DFT results

At the DFT-r2SCAN level, Be₃V₂O₈(010) surface [C2] shows a surface energy of 0.62 J/m². At the DFT-r2SCAN level, RuBe₃(102) surface [Pmmn] shows a surface energy of 2.47 J/m². At the DFT-r2SCAN level, LiCoB₄(111) surface [Pbam] shows a surface energy of 1.93 J/m². At the DFT-r2SCAN level, the (001) surface of Fe3PdAs8 [P2/m] shows a surface energy of 1.10 J/m². At the r2SCAN+rVV10 level, the (130) face of (SF₃)(BF₄) [I4̄] (remark: perhaps lowered by a distortion) shows a surface energy of 0.06 J/m². At the DFT-r2SCAN level, L12 CoNi₃(111) surface [Pm3̄m] shows a surface energy of 2.13 J/m². According to DFT-r2SCAN, ErZr₃Ru₄(321) surface [Im3̄m] has a surface energy of 2.33 J/m². According to r2SCAN+U, KBaCuO₃(101) surface [Pbca] (remark: perhaps lowered by a distortion) has a surface energy of 0.60 J/m².